bare NiSi(010), in the setting Pnma, whose b is the shortest axis, recoil ejection of Si from the surface, kick 25° from the outward normal at a random open azimuth to the Si atom, which has 4 Si-Ni and 1 Si-Si bonds to the surface and lies 0.01 Å below the highest atom, 1.13 nm² cell at 0 K, one trajectory after a recoil of 9.137 eV; r2SCAN molecular dynamics; gain in potential energy (at 8.03 fs): 0.57 eV; gain in potential energy (at 15.21 fs): 1.39 eV; gain in potential energy (at 22.84 fs): 2.30 eV; gain in potential energy (at 31.05 fs): 3.25 eV; gain in potential energy (at 41.58 fs): 4.15 eV; gain in potential energy (at 54.81 fs): 4.85 eV
A-La2O3, zirconium–oxygen defect pair (Zr_La–O_i), charge 0, spin 1/2, about Cs symmetry, nucleus: O with 1 Zr at 2.02 Å, 1 O at 2.12 Å and 2 La at 2.47 Å, part of the defect, 2.12 Å from the atom with the most spin; hybrid DFT (HSE06) (remark: this charge is never the stable one); isotropic ¹⁷O hyperfine coupling a: -80.1 MHz; axial ¹⁷O hyperfine coupling b (A∥ = a + 2b): -72.4 MHz; quadrupole coupling eQVzz/h of ¹⁷O: -7.76 MHz; field-gradient asymmetry η: 0.07; net spin on the atom (in its Voronoi cell): 0.458 electrons; net s spin on the atom (in its PAW sphere): 0.013 electrons
N on O's site in amorphous InGaZnO4 (cooled at 270 K/ps), Fermi level at the conduction band minimum, against ½N2 and ½O2; HISS (remark: a learned potential made the glass; not checked against measurements, and a related check on crystals missed); standard deviation over sites of the formation energy (charge -1): 0.39 eV
α-GaN, aluminum–iron defect pair (Al_Ga–Fe_Ga), charge 0, spin 5/2, about C1 symmetry, nucleus: Ga with 4 N at 1.94 to 1.96 Å, 3.17 Å from the atom with the most spin; DD-PBE0 on HSE06 geometries; quadrupole coupling eQVzz/h of ⁶⁹Ga: 4.08 MHz; net spin on the atom (in its Voronoi cell): 0.009 electrons
aqueous oxidation of the Si-P bond of SiH2(OH)-PH2 (a cluster model of phosphorus-doped silicon) by ClO⁻, 3 additional explicit water molecules, 1 M etchant, single-step oxidation, alternative to the lowest pathway found; ωB97M-V/SMD//B3LYP-D4 (remark: this method missed its lab check; only the oxidant's O transfer was searched, and its Cl transfer may be much faster); Gibbs energy barrier at 25 °C (largest rise from the reactants or any minimum reached first): 49.9 kJ/mol
a Ti vacancy in a stack of amorphous Ta2O5 between TiN(001) electrodes with 5.2 more O per nm², in the electrode's outer plane at interface 1, at a site bonded to 5 N + 1 O, 8.6×10¹³ per cm²; DFT-PBEsol (remark: one site in one model; not checked against measurements); formation energy at the electrode's Fermi level (against hcp Ti): 5.01 eV
reaction AlH2(N(CH3)3)* → AlH(N(CH3)3)* + H* on Al-terminated D023-ZrAl3(110); harmonic transition-state theory on rev-vdW-DF2 (remark: this method missed its lab check on barriers); log10 of the forward rate constant in s⁻¹ (200 °C): 10.0; log10 of the forward rate constant in s⁻¹ (300 °C): 10.6; log10 of the forward rate constant in s⁻¹ (400 °C): 11.1; log10 of the backward rate constant in s⁻¹ (300 °C, per site at unit coverages): 11.5
amorphous gallium zinc oxide with an atomic Ga:Zn ratio of 1:1, O atom (bonded to 2 Ga and 2 Zn; 3.78 Å from the defect) at interstitial H (charge +1; as a hydroxyl; nearest metals Zn at 2.5 Å, Ga at 2.5 Å, Ga at 2.5 Å, Ga at 2.6 Å and Zn at 2.8 Å); DFT (r2SCAN) (remark: such values missed their lab check; a learned potential made the glass; includes a lasting rearrangement of the glass); quadrupole coupling C_Q of ¹⁷O: 2.29 MHz; field-gradient asymmetry η: 0.77
amorphous In-Ga-Zn oxide (In:Ga:Zn = 1:1:4), Zn atom (bonded to 4 O; to 5 O without the defect; 2.85 Å from the defect) at interstitial H (charge -1; as a hydroxyl; nearest metals Zn at 2.5 Å, In at 2.6 Å, Zn at 2.9 Å, In at 2.9 Å and Zn at 3.4 Å); HSE06 on r2SCAN geometries (remark: such values missed their lab check; a learned potential made the glass; metals trap two of the electrons, and in HSE06 such forms are almost never as stable as charge +1; includes a lasting rearrangement of the glass); quadrupole coupling C_Q of ⁶⁷Zn: -34.0 MHz
4H-SiC, aluminum–chlorine defect pair (Al_Si–Cl_C), 4H polytype, charge -1, spin 1/2, on the hexagonal site of C and the quasi-cubic site of Si, about C1 symmetry, nucleus: Al with 3 C at 1.92 to 1.93 Å and 1 Cl at 2.25 Å, part of the defect, 3.8 Å from the atom with the most spin; PBEsol on HSE06 geometries; quadrupole coupling eQVzz/h of ²⁷Al: 24.1 MHz; net spin on the atom (in its Voronoi cell): 0.000 electrons
amorphous In-Ga-Zn oxide (In:Ga:Zn = 1:3:6), Zn atom (bonded to 4 O; to 5 O without the defect; 3.38 Å from the defect) at interstitial H (charge -1; as H on metal; nearest metals Zn at 1.7 Å, Zn at 1.7 Å, Ga at 2.9 Å, Zn at 3.1 Å and Ga at 3.4 Å); DFT (r2SCAN) (remark: such values missed their lab check; a learned potential made the glass; usually not the lowest form at this charge); quadrupole coupling C_Q of ⁶⁷Zn: -13.7 MHz; field-gradient asymmetry η: 0.87
amorphous In-Ga-Zn oxide (In:Ga:Zn = 3:2:1), Ga atom (bonded to 4 O; 3.37 Å from the defect) at interstitial H (charge -1; as H on metal; nearest metals In at 1.9 Å, In at 1.9 Å, Zn at 2.3 Å, In at 2.7 Å and Ga at 3.3 Å); HSE06 on r2SCAN geometries (remark: such values missed their lab check; a learned potential made the glass; usually not the lowest form at this charge); quadrupole coupling C_Q of ⁷¹Ga: 20.5 MHz
amorphous multicomponent oxide with In, Ga and Zn cations in a mole ratio of 2:1:3, In atom (bonded to 6 O at 2.09 to 2.39 Å), defect-free, melt-quenched sample 5; DFT (r2SCAN) (remark: such values missed their lab check, which had only other elements; a learned potential made the glass); quadrupole coupling C_Q of ¹¹⁵In: -184 MHz; field-gradient asymmetry η: 0.84
[ReO3(C2H4O2)(OH)]⁰(aq), distorted trigonal bipyramidal, singlet, ligand bound by 1 carboxyl O, protonated at carboxyl O; ligand, in any protonation state: acetate; ωB97M-V/SMD//B3LYP-D4 with no outer waters; intrinsic atomic orbital charge on Re: 2.25 e; intrinsic atomic orbital charge on the acetate ligand: 0.11 e; intrinsic atomic orbital charge on the hydroxide ligand: -0.36 e; mean intrinsic atomic orbital charge per oxo ligand: -0.66 e; intrinsic atomic orbital charge on the most positive H: 0.435 e
amorphous indium zinc oxide with an atomic In:Zn ratio of 5:1, O atom (of a hydroxyl; neighbours In at 2.23 Å (which has 6 O), In at 2.26 Å (5 O), In at 2.28 Å (5 O); H at 0.984 Å; 0.98 Å from the defect) at interstitial H (charge +1; as a hydroxyl; nearest metals In at 2.4 Å, In at 2.6 Å, Zn at 2.8 Å, In at 2.8 Å and In at 2.8 Å); LAK with a full core hole on r2SCAN geometries (remark: such values missed their lab check; a learned potential made the glass); shift of the onset of the O K-edge absorption (relative to the same atom without the defect): 2.31 eV; shift of the centroid of the O K-edge absorption (relative to the same atom without the defect): 1.06 eV
reactant-side complex (gas-phase ligand exchange, GaH2F + AlH3 → GaH3 + AlH2F), S = 0; ωB97X-D3(BJ); Al-F distance (bond that the reaction forms): 3.60 Å; Al-F Mayer bond order (bond that the reaction forms): 0.00
SiO2 on Si0.75Ge0.25(001) strained to Si, Si atom (bonded to 3 O at 1.63 to 1.66 Å and 1 Si at 2.56 Å; 1.4 Å from the defect's centre; 3.2 Å into the amorphous SiO2 from the interface) at an O vacancy (charge 0; 2.2 Å into the amorphous SiO2 from the interface) in a stack; r2SCAN ΔSCF on HSE06 geometries (remark: atoms' shifts narrowly missed their lab check; one small model of the interface; the alloy is an ordered stand-in; the frozen core made Si's shifts 12% too large in test molecules; includes this model's interface dipole); core-level Si 2p binding-energy shift (relative to the mean line inside the Si0.75Ge0.25 without the defect): 3.76 eV
dissociation of NbF4Cl into NbF3Cl and F in the gas phase; CCSD(T)//ωB97X-D3(BJ) (remark: not checked against measurements); bond dissociation energy at 0 K: 5.15 eV
BH3 adsorbed on the Mo(110) surface precovered with 6.2 × 10^14 I atoms/cm², supercell area of 1.12 nm²; r2SCAN+rVV10//rev-vdW-DF2 (remark: the same calculation in rev-vdW-DF2 missed its lab check on clean surfaces); adsorption energy (negative if bound): -2.11 eV; change in adsorption energy from the clean surface (positive if weaker): 1.07 eV
Si replacing Hf near the interface of (100)-oriented orthorhombic Hf0.5Zr0.5O2 on amorphous SiO2, o-Hf0.5Zr0.5O2, d = 4.5 Å from interface 1, 7 O neighbours; hybrid DFT (HSE06) (remark: one site in one model); net spin moment (charge state -1): 1 μB; length of the Si atom's shortest bond, to O (charge state -1): 1.677 Å; intrinsic atomic orbital (IAO) charge of the Si atom (charge state -1): 1.26 e; largest Hirshfeld spin of one atom, on Si (charge state -1): 0.55 μB
the transition state of the gas-phase protolysis Rh(EtCp)(chd) + HCOOH → Rh(HCOO)(chd) + EtCpH, singlet path; EtCpH: 1-ethylcyclopentadiene, chd: 1,3-cyclohexadiene; ωB97X-D3(BJ); magnitude of the imaginary frequency: 1475 cm-1; total Hirshfeld charge on the first reactant's atoms: 0.14 e
cubic yttrium sesquioxide in Ia-3, substitutional manganese impurity at the yttrium site, 6-coordinate Y site, mean Y–O bond length 2.28 Å, spin-only moments 3 μB (charge +1) and 4 μB (charge 0); hybrid DFT (HSE06); mass-weighted displacement ΔQ between the charge states (+1/0): 3.06 amu^½ Å; largest displacement of an atom between the charge states (+1/0): 0.40 Å
an O vacancy with added S near the interface of SiO2 on the polar faces of 4H-SiC, 0.7 Å into the amorphous SiO2 from interface 2, the C face, (000-1), of 4H-SiC against SiO2; HISS (remark: one site in one model; one charge is only metastable; the same calculation in HSE06 missed its lab check); transition level above valence band of 4H-SiC (0/-1): 4.69 eV; transition level above valence band of 4H-SiC (0/-2): 4.44 eV; transition level above valence band of 4H-SiC (-1/-2): 4.20 eV
m-phase HfO2(001) on an amorphous SiO2 layer, Hf atom (bonded to 6 O at 2.03 to 2.15 Å; 2.3 Å from the defect's centre; 6.2 Å into the monoclinic HfO2 from the other interface) at an O vacancy (charge +2; 5.9 Å into the monoclinic HfO2 from the interface) in a stack; hybrid DFT (HSE06) (remark: one small model of the interface); intrinsic-atomic-orbital (IAO) charge of Hf (ground state): 1.53 e
intermediate in the gas-phase exchange of ligands between CuI and TiCl4 to give CuCl and TiCl3I, S = 0, new bonds formed and old bonds not yet broken; ωB97X-D3(BJ); Ti-I distance (bond that the reaction forms): 2.73 Å; Ti-I Mayer bond order (bond that the reaction forms): 0.78
zinc-blende ZnTe, chlorine–phosphorus defect pair (Cl_Te–P_Te), charge 0, Cs symmetry, local vibrational mode: the 5th highest of 9, mostly of atoms other than the defect's P and Cl, in a phonon gap; DFT (r2SCAN) (remark: its lab check passed, but had no case like this); harmonic wavenumber: 153 cm-1
anatase polymorph of TiO2 with 1 In and 1 Ta incorporated substitutionally at Ti sites for every 16 formula units, lowest-energy configuration found, zero stress, space group Pm; r2SCAN+rVV10 (remark: not checked against measurements); mean bond length of Ti: 1.949 Å; effective coordination number of Ti: 5.9; mean bond length of In: 2.089 Å; effective coordination number of In: 5.8; mean bond length of Ta: 1.962 Å; effective coordination number of Ta: 5.8
Si at the Σ3 (112)[1-10] symmetric tilt grain boundary (coherent twin) in bcc W, occupying W lattice sites, 1.36 solutes per nm²; LAK + Landauer transport (remark: the same calculation in r2SCAN missed its lab check on pure metals' clean boundaries; the functionals differ widely on the added resistance; may not be converged); specific resistance added to the clean boundary's: 0.24 fΩ m²; specific resistance: 1.35 fΩ m²; mean electron reflection probability: 49.6 %; Landauer conductance per area: 0.3687 ×10¹⁵ S/m²
SiBCN (amorphous, 8 at% H, model formula Si28B24N54C8H10), reaction B-C + CH3OH → B-OCH3 + H-C of one molecule with one B-C bond, at one 1.65 Å bond picked for a low transition state, with the attacked B bonded to 2 N and 1 C, and the leaving C to 3 B and 1 Si at angles of 103°, 113° and 117° to the bond, before the molecule comes; r2SCAN+rVV10 (remark: the glass is a bond-switching model); Bader charge of the attacked B: 2.12 e; Bader charge of the leaving C: -2.61 e
CH3O adsorbed on the Ir(111) surface with 1.9 preadsorbed acetylacetonate ligands per nm², 1.61 nm² cell, acac: acetylacetonate; rev-vdW-DF2 (remark: this method missed its lab check on clean surfaces; the clean surface's cell may differ in width); change in adsorption energy from the clean surface (positive if weaker): -0.16 eV
surface step NiHCl* + H* ⟶ NiCl* + H2* on NiAl(100) terminated by Al; r2SCAN+rVV10//rev-vdW-DF2 (remark: the same calculation in rev-vdW-DF2 missed its lab check; no saddle was found on the path); energy of the proposed path's top above the separately adsorbed reactants: 1.46 eV
hydroxylated m-HfO2(001) surface at a bridging OH coverage of 7.6 nm⁻², those unreacted O-H bonds that were held in place (1 per cell) around the step O-H* + HfCl4 → O-HfCl3* + HCl, 1.1 nm² surface cell; finite-field PBEsol (remark: not checked against measurements; the product may have lower forms; each bond is taken as a local mode); summed infrared intensity of their stretches (after the step, field normal to the surface): 1 km/mol